First-principles data

Crystal  Symmetry  Case  Theory  Remark  Ionization potential [eV]
GaB2N3(100) surface  Imm2  8.2 Å film  rSCAN  -  6.1
ScAlN2  -  (11-20) film, about 9 Å thick ({110} on the underlying cubic axes), with In for the outermost Al  PW91  -  3.6
Sn5ZnO6  Pm  sheet, 1 layer  DFT-r2SCAN  doubtful  5.4
clinopyroxene MgGeO3  C2/c  (001) surface, 5.1 Å film  DFT-PBE  -  6.4